Cu1 Sb5 Ti10 (space group C2), neutral missing titanium atom (v_{Ti}) (15-fold site), 32-atom supercell / r2SCAN meta-GGA / average outward relaxation of the first-neighbor shell around the defect: 0.010 Å / maximum host-atom displacement: 0.149 Å
Ni4Au3 (space group I4/mmm), (101) surface, 8.2 Å film / r2SCAN meta-GGA / surface formation energy: 1.45 J m-2
Ti2NbB4 (space group Immm) / r2SCAN meta-GGA / cell parameter a: 3.062 Å / b-axis length: 3.285 Å / length of lattice vector c: 13.82 Å
Ru1 Ti2 W1 (space group P4/mmm), palladium substituting for ruthenium (Pd_{Ru}), x_Pd = 25% / r2SCAN-L / electronic density of states near the Fermi level (within about 0.4 eV): 0.814 states/eV per atom